First-principles data

Task: estimate the r²SCAN result for orthorhombic PtTh in Cmcm, orthorhombic.
Answer: elastic stiffness C44 53.3 GPa, elastic stiffness C55 21.8 GPa and elastic stiffness C66 11.9 GPa

Task: estimate the r²SCAN result for tetragonal Rh6TaW in P4/mmm, tetragonal.
Answer: elastic stiffness C11 548 GPa, elastic stiffness C12 135 GPa, elastic stiffness C13 215 GPa, elastic stiffness C33 473 GPa, elastic stiffness C44 208 GPa and elastic stiffness C66 129 GPa

Q: What does r²SCAN give for tetragonal GeLaPdSi2 in I4mm, tetragonal?
A: The elastic stiffness C11 is 162 GPa, the elastic stiffness C12 is 79.8 GPa, the elastic stiffness C13 is 71.8 GPa, the elastic stiffness C33 is 174 GPa, the elastic stiffness C44 is 57.9 GPa and the elastic stiffness C66 is 50.3 GPa.

Task: estimate the r²SCAN result for triclinic La2Mo2O9 in P1, triclinic.
Answer: elastic stiffness C11 179 GPa, elastic stiffness C12 61.6 GPa, elastic stiffness C13 63.3 GPa, elastic stiffness C22 130 GPa, elastic stiffness C23 48.8 GPa and elastic stiffness C33 124 GPa

Task: estimate the r²SCAN result for monoclinic BaO6V2 in C2/m, monoclinic (remark: elastically unstable).
Answer: elastic stiffness C44 44.4 GPa, elastic stiffness C55 37.0 GPa, elastic stiffness C66 11.3 GPa, elastic stiffness C15 -16.5 GPa, elastic stiffness C25 1.8 GPa and elastic stiffness C35 -20.2 GPa

Q: What does r2SCAN+rVV10 give for triclinic C11H11N5O4 in P-1, triclinic?
A: The elastic stiffness C11 is 19.1 GPa, the elastic stiffness C12 is 17.9 GPa, the elastic stiffness C13 is 16.6 GPa, the elastic stiffness C22 is 44.4 GPa, the elastic stiffness C23 is 7.7 GPa and the elastic stiffness C33 is 25.3 GPa.

Q: What does r²SCAN give for monoclinic As2Rh in P2_1/c, monoclinic?
A: The elastic stiffness C46 is -25.1 GPa.

Task: estimate the r²SCAN result for monoclinic Fe2Pd8Sb in C2/m, monoclinic.
Answer: elastic stiffness C44 63.5 GPa, elastic stiffness C55 29.7 GPa, elastic stiffness C66 65.9 GPa, elastic stiffness C15 -19.6 GPa, elastic stiffness C25 3.1 GPa and elastic stiffness C35 11.4 GPa

Q: What does r²SCAN give for orthorhombic Ca3CuPt3 in Cmcm, orthorhombic?
A: The elastic stiffness C44 is 37.5 GPa, the elastic stiffness C55 is 28.6 GPa and the elastic stiffness C66 is 32.0 GPa.

Task: estimate the r2SCAN+rVV10 result for monoclinic C10H12MnN2O6 in C2/c, monoclinic.
Answer: elastic stiffness C46 0.6 GPa

Task: estimate the r²SCAN result for orthorhombic PRhTi in Pnma, orthorhombic.
Answer: elastic stiffness C11 324 GPa, elastic stiffness C12 165 GPa, elastic stiffness C13 143 GPa, elastic stiffness C22 337 GPa, elastic stiffness C23 162 GPa and elastic stiffness C33 402 GPa

Q: What does r²SCAN give for Sc2Zr3Al3 in Pm?
A: The elastic stiffness C46 is 23.1 GPa.

Q: What does r²SCAN give for hexagonal CdGaGd in P-62m, hexagonal?
A: The elastic stiffness C11 is 131 GPa, the elastic stiffness C12 is 36.0 GPa, the elastic stiffness C13 is 47.8 GPa, the elastic stiffness C33 is 123 GPa and the elastic stiffness C44 is 63.1 GPa.

Task: estimate the r²SCAN result for triclinic IrP3Si3 in P1, triclinic.
Answer: elastic stiffness C45 -15.3 GPa, elastic stiffness C46 13.5 GPa and elastic stiffness C56 12.9 GPa

Q: What does r²SCAN give for monoclinic Au8Cu2In in C2/m, monoclinic?
A: The elastic stiffness C46 is 7.3 GPa.

Task: estimate the r²SCAN result for monoclinic Al2LaY6 in C2/m, monoclinic.
Answer: elastic stiffness C11 73.9 GPa, elastic stiffness C12 29.0 GPa, elastic stiffness C13 24.0 GPa, elastic stiffness C22 81.8 GPa, elastic stiffness C23 36.7 GPa and elastic stiffness C33 73.8 GPa

Task: estimate the r2SCAN+rVV10 result for triclinic PS3TeY in P-1, triclinic.
Answer: elastic stiffness C11 67.1 GPa, elastic stiffness C12 6.4 GPa, elastic stiffness C13 11.3 GPa, elastic stiffness C22 52.8 GPa, elastic stiffness C23 12.4 GPa and elastic stiffness C33 19.2 GPa

Task: estimate the r²SCAN result for LaCu4P3 in P4/nmm.
Answer: elastic stiffness C11 171 GPa, elastic stiffness C12 81.8 GPa, elastic stiffness C13 87.5 GPa, elastic stiffness C33 183 GPa, elastic stiffness C44 72.9 GPa and elastic stiffness C66 66.4 GPa

Q: What does r²SCAN give for tetragonal AcCeO2Sb in I4mm, tetragonal?
A: The elastic stiffness C11 is 107 GPa, the elastic stiffness C12 is 62.1 GPa, the elastic stiffness C13 is 26.9 GPa, the elastic stiffness C33 is 82.8 GPa, the elastic stiffness C44 is 24.5 GPa and the elastic stiffness C66 is 47.8 GPa.

Q: What does r2SCAN+rVV10 give for monoclinic BaCaGeS4 in P2_1/m, monoclinic (remark: elastically unstable)?
A: The elastic stiffness C11 is 74.8 GPa, the elastic stiffness C12 is 17.8 GPa, the elastic stiffness C13 is 27.2 GPa, the elastic stiffness C22 is 72.2 GPa, the elastic stiffness C23 is 16.4 GPa and the elastic stiffness C33 is 91.0 GPa.

Task: estimate the r2SCAN+rVV10 result for rhombohedral Cl8LiSc3 in R-3m, rhombohedral.
Answer: elastic stiffness C11 62.6 GPa, elastic stiffness C12 17.7 GPa, elastic stiffness C13 9.1 GPa, elastic stiffness C33 27.6 GPa, elastic stiffness C44 6.4 GPa and elastic stiffness C14 1.0 GPa

Q: What does r²SCAN give for Y2AgIn2 in Amm2?
A: The elastic stiffness C11 is 81.0 GPa, the elastic stiffness C12 is 44.5 GPa, the elastic stiffness C13 is 48.5 GPa, the elastic stiffness C22 is 128 GPa, the elastic stiffness C23 is 54.7 GPa and the elastic stiffness C33 is 107 GPa.

Task: estimate the r2SCAN+rVV10 result for orthorhombic BaS3Te in Pna2_1, orthorhombic.
Answer: elastic stiffness C44 14.2 GPa, elastic stiffness C55 16.5 GPa and elastic stiffness C66 20.4 GPa

Q: What does r²SCAN give for tetragonal AlB2Ir5Zn2 in P4/mbm, tetragonal?
A: The elastic stiffness C11 is 391 GPa, the elastic stiffness C12 is 195 GPa, the elastic stiffness C13 is 154 GPa, the elastic stiffness C33 is 509 GPa, the elastic stiffness C44 is 98.6 GPa and the elastic stiffness C66 is 109 GPa.

Task: estimate the r²SCAN result for cubic Ce3Sn in Pm-3m, cubic.
Answer: elastic stiffness C11 65.6 GPa, elastic stiffness C12 25.0 GPa and elastic stiffness C44 40.3 GPa

Task: estimate the r²SCAN result for monoclinic Cu2InLa8 in C2/m, monoclinic.
Answer: elastic stiffness C11 56.0 GPa, elastic stiffness C12 25.6 GPa, elastic stiffness C13 34.4 GPa, elastic stiffness C22 50.8 GPa, elastic stiffness C23 23.6 GPa and elastic stiffness C33 57.0 GPa

Q: What does r2SCAN+rVV10 give for tetragonal Ag3Bi4InSr2 in P-4m2, tetragonal (remark: elastically unstable)?
A: The elastic stiffness C11 is 53.1 GPa, the elastic stiffness C12 is 54.4 GPa, the elastic stiffness C13 is 38.4 GPa, the elastic stiffness C33 is 67.8 GPa, the elastic stiffness C44 is 9.3 GPa and the elastic stiffness C66 is 8.1 GPa.

Task: estimate the r2SCAN+U result for tetragonal MnO6PtSn in P4_2nm, tetragonal.
Answer: elastic stiffness C11 255 GPa, elastic stiffness C12 233 GPa, elastic stiffness C13 158 GPa, elastic stiffness C33 491 GPa, elastic stiffness C44 105 GPa and elastic stiffness C66 219 GPa

Task: estimate the r²SCAN result for orthorhombic IrMoPtV in Pmmm, orthorhombic.
Answer: elastic stiffness C11 440 GPa, elastic stiffness C12 261 GPa, elastic stiffness C13 197 GPa, elastic stiffness C22 438 GPa, elastic stiffness C23 194 GPa and elastic stiffness C33 511 GPa

Task: estimate the r²SCAN result for orthorhombic Cu5MnSc6 in Immm, orthorhombic.
Answer: elastic stiffness C44 42.1 GPa, elastic stiffness C55 30.7 GPa and elastic stiffness C66 52.6 GPa

Task: estimate the r²SCAN result for tetragonal Ir2MgW in P4/mmm, tetragonal.
Answer: elastic stiffness C11 454 GPa, elastic stiffness C12 98.5 GPa, elastic stiffness C13 142 GPa, elastic stiffness C33 259 GPa, elastic stiffness C44 157 GPa and elastic stiffness C66 110 GPa

Q: What does r²SCAN give for Mn2FeGa3 in Cmce?
A: The elastic stiffness C44 is 97.5 GPa, the elastic stiffness C55 is 80.5 GPa and the elastic stiffness C66 is 83.0 GPa.